Computed values

When an N dangling bond (backed by three Ga) near the interface of Si3N4 on the polar faces of GaN (0.8 Å into the GaN from interface 2, the N face, (000-1), of GaN against Si3N4, total charge 0, reaction: N-H + H′2 → N-H′ + HH′) is calculated with r2SCAN+rVV10 (remark: one path at one site in one model; an end point may not be fully relaxed; more than one step, with one saddle converged; not checked against measurements), the energy of the transition state relative to the neutral passivated site alone and H2 in the gas is 1.03 eV.
When an N DB with three Ga back bonds near the Si₃N₄/Al₀.₂₅Ga₀.₇₅N interfaces on the polar faces (0.9 Å into the Al0.25Ga0.75N from interface 2, the N face, (000-1), of Al0.25Ga0.75N against Si3N4, total charge 0, reaction: N-H + H′2 → N-H′ + HH′) is calculated with r2SCAN+rVV10 (remark: one path at one site in one model; an end point may not be fully relaxed; more than one step, with one saddle converged; not checked against measurements), the energy of the transition state relative to the neutral passivated site alone and H2 in the gas is 1.58 eV.